[HISS] As₂Cd₂KRb (No. 164), (112̄0) surface, slab thickness = 9.0 Å: theoretical band gap = 1.54 eV
[HSE06] CaClNSr (No. 160), (112̄0) surface, slab thickness = 7.5 Å: electron affinity χ = 1.34 eV
[r2SCAN] FH₂K₃ (No. 164): elastic stiffness coefficient c44 = 15.21 GPa, ν_VRH = 0.227, longitudinal wave velocity of the polycrystalline aggregate = 4.540 km s⁻¹, transverse sound velocity vt of the polycrystalline aggregate = 2.699 km s⁻¹, elastic Debye temperature θD = 322.2 K
[r2SCAN-L] Ta₂Si (ditantalum silicide) (No. 140), platinum atom occupying a silicon lattice site, sublattice concentration 1/8: density of states within about 0.4 eV of the Fermi energy = 0.579 states/eV per atom
[r2SCAN+SOC] B₂GeMg₂Rh₅ (No. 127): density of states within about 0.4 eV of the Fermi energy = 0.210 states/eV per atom
[AK13] Sr2GeO4 (P21/m): theoretical maximum gap around the Fermi energy = 5.846 eV, theoretical HOMO-LUMO gap = 5.846 eV
[PET-MAD-S 1.6 (machine-learned potential)] ordered Ge₀.₅₆₂₅Si₀.₄₃₇₅ (No. 160), neutral missing germanium atom (site 6 of 9), supercell of 48 atoms, under germanium-rich conditions: energy of formation = 2.61 eV
[r2SCAN] Ge₂NiSr (No. 63), (001) surface, slab thickness = 8.3 Å: mean nearest-neighbour distance = 2.594 Å, z_max − z_min of the slab's atomic positions = 6.576 Å, shortest nearest-neighbor distance = 2.323 Å